DFT results

Within r2SCAN meta-GGA, tetragonal LuAg2 in No. 139 is found to have a plasma energy of 5.02 eV, a Fermi-surface rms average of v_F of 7.76 ×10⁵ m/s, a resistivity–mean free path product (ρλ) of 16.4 ×10⁻¹⁶ Ω m², a smallest intraband plasma frequency of 4.81 eV, a largest principal plasma frequency of 5.12 eV and a ρλ product along the best axis of 16.0 ×10⁻¹⁶ Ω m².
Within r2SCAN meta-GGA, Fe4Co8GaGe3 in R-3m is found to have a plasma energy of 5.24 eV, a Fermi-surface rms average of v_F of 8.74 ×10⁵ m/s, a resistivity–mean free path product (ρλ) of 16.0 ×10⁻¹⁶ Ω m², a smallest intraband plasma frequency of 4.74 eV, a largest principal plasma frequency of 5.48 eV and a ρλ product along the best axis of 14.4 ×10⁻¹⁶ Ω m².